Calculated properties

We ran r2SCAN+rVV10 on a neutral bismuth vacancy (V_Bi) (7-fold site) in manganese bismuth telluride (MnBi₂Te₄) (space group P-1) (28-atom supercell, referenced to the pure elements) (remark: not the ground state; doubtful: it includes the strain energy of another functional's geometry) and found that its formation energy is 1.92 eV.